Calculated properties

crystal & functional & remark & result \\
\hline
TiC on nitride planes Al·Al·Al·Al·Al·Al·Al·Al·Al·Al·Al·Al·Al·Al on GaN at −2% strain, In in channel plane 4 & PBE & planes in order from the GaN & 2DEG sheet density 18.2 10¹²/cm²; φ$_b$,mean 2.37 eV; smallest out-of-plane buckling of a nitride atomic layer 0.61 Å; depth of the electron gas 8.18 Å; energy spacing of the quantised sub-bands 1.15 eV \\
Ti-gated AlN/GaN (11 ML barrier, ε = +0%, In in channel layer 3) & PBE & planes in order from the GaN & 2DEG sheet density 42.6 10¹²/cm²; smallest out-of-plane buckling of a nitride atomic layer 0.57 Å; depth of the electron gas 5.66 Å; energy spacing of the quantised sub-bands 1.01 eV \\
NbC/AlN (14 ML)/GaN at −2% strain with In in channel layer 5 & PBE & planes in order from the GaN & 2DEG sheet density 23.4 10¹²/cm²; φ$_b$,mean 2.05 eV; smallest out-of-plane buckling of a nitride atomic layer 0.60 Å; depth of the electron gas 10.3 Å; energy spacing of the quantised sub-bands 0.949 eV \\
Zr on nitride planes Al·Al·Al·Al·Al·Al·Al·Al·Al·Al·Ga on GaN at +0.5% strain, In in channel plane 4 & LDA & planes in order from the GaN & 2DEG sheet density 43.4 10¹²/cm²; φ$_b$,mean 1.41 eV; smallest out-of-plane buckling of a nitride atomic layer 0.53 Å; depth of the electron gas 7.13 Å; energy spacing of the quantised sub-bands 0.959 eV \\